DFT results

formula & space group & case & functional & result \\
\hline
Na2TlInF6 & R3 & +3% shear strain between [0001] and [11-20] & DFT (PBEsol) & energy relative to the unstrained cell 0.573 meV/atom; shear stress 0.374 GPa \\
Nb$_{2}$GaC MAX phase & P6$_{3}$/mmc & +2.4% (11-20) biaxial strain & PET-MAD-S 1.6 (machine-learned potential) & energy relative to the unstrained cell 16.05 meV/atom; mean in-plane stress, positive in tension 7.390 GPa \\